Computed values

| formula | symmetry | method | remark | ΔE_mix vs. Pm CoAu₅In₂ and Pm CoAu₅Sn₂ [meV/atom] |
|---|---|---|---|---|
| SnInAu₅Co | Pm | GGA-PBEsol | doubtful: the cell and its end members may not have kept one structure | 3.232 |